Computed values

Lu2Co3Rh3B4 in P2/m, #10 by DFT (r2SCAN) => largest atom-resolved magnetic moment 0.62 μ_B, net magnetization 0.00 T, absolute value of the spin polarization at E_F 0.0 %
gadolinium calcium oxoborate (Ca4GdO(BO3)3) in Cm, #8 by DFT (r2SCAN) => largest atom-resolved magnetic moment 6.84 μ_B, net magnetization 0.00 T, E(lowest non-FM order) − E(FM) -2 meV per magnetic atom
AlCr(BO3)2 in R-3 by DFT (PBE) => largest atom-resolved magnetic moment 2.45 μ_B, net magnetization 0.41 T, E(lowest non-FM order) − E(FM) 0.0 meV per magnetic atom
Cs2CoPdF6 in Fm-3m, #225 by r²SCAN+rVV10 => largest atom-resolved magnetic moment 2.50 μ_B, net magnetization 0.08 T
Cs3FeO3 in P-62m, #189 by DFT (r2SCAN) => largest atom-resolved magnetic moment 3.40 μ_B, net magnetization 0.34 T
Mn2PbSb in P-6m2, #187 by DFT (r2SCAN) => largest atom-resolved magnetic moment 3.89 μ_B, net magnetization 0.00 T, absolute value of the spin polarization at E_F 0.0 %, E(lowest non-FM order) − E(FM) -42 meV per magnetic atom
Ca2CoWO6 in P2_1/c, #14 by r²SCAN+U => largest atom-resolved magnetic moment 2.62 μ_B, net magnetization 0.00 T, E(lowest non-FM order) − E(FM) -7 meV per magnetic atom
LaYbAs in I4/mmm, #139 by r²SCAN+rVV10 => largest atom-resolved magnetic moment 0.07 μ_B, net magnetization 0.00 T, absolute value of the spin polarization at E_F 0.0 %, E(lowest non-FM order) − E(FM) -10 meV per magnetic atom
CuNiGa4S8 in P1, #1 by DFT (r2SCAN) => largest atom-resolved magnetic moment 1.37 μ_B, net magnetization 0.00 T, E(lowest non-FM order) − E(FM) -46 meV per magnetic atom
Co(SO4)F in C2/c, #15 by r²SCAN+U => largest atom-resolved magnetic moment 3.07 μ_B, net magnetization 0.00 T, E(lowest non-FM order) − E(FM) -60 meV per magnetic atom
orthorhombic dichromium boride by DFT (r2SCAN) => largest atom-resolved magnetic moment 1.05 μ_B, net magnetization 0.00 T, absolute value of the spin polarization at E_F 0.0 %, E(lowest non-FM order) − E(FM) -20 meV per magnetic atom
Li3CrH2O2 in I4/mmm by DFT (r2SCAN) => largest atom-resolved magnetic moment 2.12 μ_B, net magnetization 0.00 T, E(lowest non-FM order) − E(FM) -163 meV per magnetic atom
Ta5Te4S4 in F-43m, #216 by DFT (PBE) => largest atom-resolved magnetic moment 0.67 μ_B, net magnetization 0.10 T, absolute value of the spin polarization at E_F 96 %, E(lowest non-FM order) − E(FM) 11 meV per magnetic atom
CsNiF4 in P4/n, #85 by r²SCAN+U (remark: the magnetic order is undecided) => largest atom-resolved magnetic moment 1.01 μ_B, net magnetization 0.12 T, E(lowest non-FM order) − E(FM) 0.0 meV per magnetic atom
Co4F11 in P1, #1 by r²SCAN+U => largest atom-resolved magnetic moment 3.10 μ_B, net magnetization 0.06 T, E(lowest non-FM order) − E(FM) -86.9 meV per magnetic atom
NaFeCr4Se8 in F-43m, #216 by DFT (r2SCAN) => largest atom-resolved magnetic moment 3.61 μ_B, net magnetization 0.27 T, E(lowest non-FM order) − E(FM) -66 meV per magnetic atom